{"formula": "O at a subsurface interstitial site of the N-terminated ε-phase TaN(10-11) surface", "case": "8 O* per cell, areal density 9.5 nm⁻², weakest-binding one moved to its minimum-energy site in the first 2.15 Å under the surface, other O* staying adsorbed", "xc": "r2SCAN+rVV10 on rescaled rev-vdW-DF2 geometries", "remark": "the same calculation in rev-vdW-DF2 missed its lab check on pure metals; the layer reconstructs the surface, and other reconstructions may be lower; a whole plane shifted sideways, so it may depend on the slab's size; reference state: metastable, as a structure with a displaced host atom lies lower", "energy relative to the adsorbed state O* [eV]": 0.17}
{"formula": "O at a subsurface interstitial site of the Al/Ru-terminated RuAl(110) surface", "case": "adsorbate density 5.3 O nm⁻² (4/cell), lowest-energy position of the weakest-bound atom for depths from 2.15 to 4.3 Å, remaining adsorbates on the surface", "xc": "BEEF-vdW on rescaled rev-vdW-DF2 geometries", "remark": "the same calculation in rev-vdW-DF2 missed its lab check on pure metals", "energy relative to the adsorbed state O* [eV]": 2.33}
{"formula": "O at a subsurface interstitial site of the Co/Si-terminated CoSi(100) surface", "case": "4 O* per cell, areal density 5.1 nm⁻², weakest-binding one moved to its minimum-energy site in the first 2.15 Å under the surface, other O* staying adsorbed", "xc": "RPBE on rescaled rev-vdW-DF2 geometries", "remark": "the same calculation in rev-vdW-DF2 missed its lab check on pure metals", "energy relative to the adsorbed state O* [eV]": 1.75}
{"formula": "subsurface oxygen occupying an interstitial position in Si-terminated TaSi2(10-12)", "case": "adsorbate density 9.8 O nm⁻² (10/cell), lowest-energy position of the weakest-bound atom for depths from 2.15 to 4.3 Å, remaining adsorbates on the surface", "xc": "rev-vdW-DF2", "remark": "this method missed its lab check on pure metals; reference state: metastable, as a structure with one of the layer's atoms under the surface lies lower", "energy relative to the adsorbed state O* [eV]": 2.88}
{"formula": "Si-terminated MnP-type RhSi(011) slab with O in a subsurface interstitial position", "case": "in the b < a < c setting, the most weakly bound of 8 O adatoms per cell (10.1 nm⁻²), in its most stable site up to 2.15 Å beneath the surface, the others remaining adsorbed", "xc": "r2SCAN+rVV10 on rescaled rev-vdW-DF2 geometries", "remark": "the same calculation in rev-vdW-DF2 missed its lab check on pure metals; the layer reconstructs the surface, and other reconstructions may be lower; a whole plane shifted sideways, so it may depend on the slab's size; metastable, as a structure with a displaced host atom lies lower; reference state: metastable, as a structure with a displaced host atom lies over 1 eV lower", "energy relative to the adsorbed state O* [eV]": 0.63}